DFT results

Crystal  Case  Theory  Remark  Bond length d(Cl-Si) [Å]  Height above the topmost non-hydrogen atom of the adsorbate-free surface [Å]
clean GaN(10-10) surface  Cl atom (in Cl4Si2; bonded to Si; one of 2 alike) of reacted Si2Cl6 (split into Cl4Si2 (on Ga and N) and 2 × Cl (on Ga)), surface coverage 1.01 nm⁻²  r²SCAN+rVV10  other products may be lower  2.02  3.3
bare (10-10) face of beta-Si3N4  Cl atom (bonded to Si) of intact adsorbed SiH2Cl2, surface coverage 0.76 nm⁻²  r²SCAN+rVV10  at best metastable, as a reacted form is lower  2.03  4.5